Calculated properties

According to GGA-PBE, V₄Ni₂C (#227) has a total magnetic moment per atom of 0.00 μB per atom. According to DFT-LDA, EuScAl₈ (#12) (-2.25% uniaxial strain along [010]) has a total magnetic moment per atom of 0.69 μB per atom. At the GGA-PBEsol level, VP₂O₇ (#14) (-0.8% biaxial strain in the (001) plane) shows a total magnetic moment per atom of 0.10 μB per atom. At the r2SCAN meta-GGA level, MnFePt6 (P4/mmm) shows a total magnetic moment per atom of 1.24 μB per atom. According to WC, HfRuTi₂O₈ (#12) has a total magnetic moment per atom of 0.17 μB per atom. At the GGA-PBE level, Sr₃V₂O₇ (#139) (on the lattice of Sr3Hf2O7) shows a total magnetic moment per atom of 0.17 μB per atom. According to HSE06 hybrid DFT, rutile VO₂ (spins ferromagnetic) has a total magnetic moment per atom of 0.33 μB per atom. At the GGA-PBE level, Co₃Ga₃Al₄ (#229) shows a total magnetic moment per atom of 0.00 μB per atom.